## cubic osmium monosilicide in Pm-3m, free-standing [110] nanowire (d = 0.79 nm), 16 atoms per unit cell, composition Os8Si8
r2SCAN meta-GGA results
remark: magnetic here, unlike the bulk, perhaps spuriously
largest atomic magnetic moment: 0.84 μB
lowest atomic magnetic moment (negative if opposed to the largest): -0.07 μB
net sum of the atomic magnetic moments (per 16-atom cell): 3.72 μB

## Ta2N in P-3m1, free-standing 0.65 nm diameter [0001] nanowire, 12 atoms per repeat, as Ta8N4
RPBE on rescaled r²SCAN geometries results
remark: another spin state competes
largest atomic magnetic moment: 0.12 μB
lowest atomic magnetic moment (negative if opposed to the largest): -0.03 μB
net sum of the atomic magnetic moments (per 12-atom cell): 0.24 μB

## hexagonal titanium in P63/mmc, free-standing [0001] nanowire (d = 0.79 nm), 13 atoms in one repeat length
r2SCAN meta-GGA results
remark: partly reconstructed from the ideal cut; a lower magnetic state may have been missed; magnetic here, unlike the bulk, perhaps spuriously
largest atomic magnetic moment: 1.50 μB
lowest atomic magnetic moment (negative if opposed to the largest): -1.10 μB
net sum of the atomic magnetic moments (per 13-atom cell): 0.58 μB

## tetragonal ditantalum silicide in I4/mcm, free-standing [001] nanowire (d = 0.49 nm), 6 atoms per unit cell, composition Ta4Si2
r2SCAN meta-GGA results
remark: magnetic here, unlike the bulk, perhaps spuriously; another spin state competes
largest atomic magnetic moment: 0.00 μB

## tetragonal niobium phosphide in I41md, freestanding 0.66 nm (112) film, asymmetric slab of 6 atomic layers, ordered Cl adlayer (3.4 atoms/nm²) on the Nb-terminated top surface
RPBE on rescaled r²SCAN geometries results
remark: functionals differ widely on its moments
largest atomic magnetic moment: 0.24 μB
lowest atomic magnetic moment (negative if opposed to the largest): -0.01 μB
net sum of the atomic magnetic moments (per 13-atom cell): 0.34 μB

## TiAl in P4/mmm, free-standing 1.85 nm thick (111) film, indices of the four-atom cell, 8 atomic layers
PBEsol on rescaled r²SCAN geometries results
remark: a lower magnetic state may have been missed; functionals differ widely on its moments
largest atomic magnetic moment: 0.48 μB
lowest atomic magnetic moment (negative if opposed to the largest): -0.01 μB
net sum of the atomic magnetic moments (per 16-atom cell): 1.08 μB

## cubic molybdenum in Im-3m, (100) cleavage through a layer of substitutional As on Mo sites, As areal density 2.52 nm⁻², i.e. 1 per 4 in-plane primitive cells, uncharged cell, interlayer spacing 1.58 Å at the cut
r2SCAN meta-GGA results
remark: r2SCAN probably overstates the clean faces' magnetism
largest atomic magnetic moment (at a rigid opening of 2.2 Å): 0.64 μB
largest atomic magnetic moment (rigidly separated, far apart): 0.68 μB

## hexagonal cobalt in P63/mmc, freestanding 0.79 nm (0001) film, thickness: 4 atomic layers, adsorbate: F (ordered, top side only), coverage: 9.6 atoms/nm²
RPBE on rescaled PBEsol geometries results
remark: a lower magnetic state may have been missed
largest atomic magnetic moment: 1.97 μB
lowest atomic magnetic moment (negative if opposed to the largest): 0.13 μB
net sum of the atomic magnetic moments (per 9-atom cell): 14.34 μB

## hexagonal ruthenium in P63/mmc, freestanding 1.17 nm (10-10) film, 10-layer slab, Ru-terminated on both sides with an as-cut outer interlayer spacing of 0.78 Å, ordered H adlayer on the top surface at 8.7 atoms/nm²
PBEsol on rescaled r²SCAN geometries results
remark: functionals differ widely on its moments
largest atomic magnetic moment: 0.15 μB
lowest atomic magnetic moment (negative if opposed to the largest): -0.01 μB
net sum of the atomic magnetic moments (per 11-atom cell): 0.16 μB

## cubic nickel in Fm-3m, free-standing [110] nanowire (d = 0.99 nm), 18 atoms in one repeat length
RPBE on rescaled PBEsol geometries results
largest atomic magnetic moment: 0.77 μB
lowest atomic magnetic moment (negative if opposed to the largest): 0.70 μB
net sum of the atomic magnetic moments (per 18-atom cell): 13.08 μB

## hexagonal hafnium in P63/mmc, decohesion between adjacent (11-20) planes, split where the atomic layer spacing is 1.60 Å
r2SCAN meta-GGA results
remark: r2SCAN probably overstates the clean faces' magnetism
largest atomic magnetic moment (at a rigid opening of 1.05 Å): 0.12 μB
largest atomic magnetic moment (at a rigid opening of 1.4 Å): 0.20 μB
largest atomic magnetic moment (at a rigid opening of 1.9 Å): 0.30 μB
largest atomic magnetic moment (at a rigid opening of 2.6 Å): 0.32 μB
largest atomic magnetic moment (at a rigid opening of 3.6 Å): 0.29 μB
largest atomic magnetic moment (rigidly separated, far apart): 0.29 μB

## cubic ScAl in Pm-3m, freestanding 0.24 nm (110) film, 1 monolayer
RPBE on rescaled r²SCAN geometries results
remark: the relaxation wasn't fully converged
largest atomic magnetic moment: 0.18 μB
lowest atomic magnetic moment (negative if opposed to the largest): 0.02 μB
net sum of the atomic magnetic moments (per 2-atom cell): 0.20 μB